Simulation summary

tetragonal Bi3 Ni4 Sb5 Y4 [P-4m2] / r2SCAN meta-GGA / interband ε2 at 3 eV 9.6 / interband ε2 at 5 eV 7.7
Y3Cu4Al2 [C2/m] / r2SCAN meta-GGA / interband ε2 at 0.5 eV 66 / interband ε2 at 0.75 eV 57 / interband ε2 at 1 eV 44 / interband ε2 at 1.25 eV 33 / interband ε2 at 1.5 eV 23 / interband ε2 at 2 eV 11